Calculated properties

HSE06 on r2SCAN geometries run on MgZnO2 (Pmc2₁) with 6.25% Ce substitution for Zn (1.3×10²¹ cm⁻³), periodically doped ordered alloy, neutral impurities, r2SCAN cell parameters from before doping, excluding SOC (remark: not checked against measurements; unreliable, as the coarse k-mesh may polarize the carriers falsely) finished: spin splitting of the valence band edge (minority minus majority) = 0.000 eV, spin splitting of the conduction band edge (minority minus majority) = 0.016 eV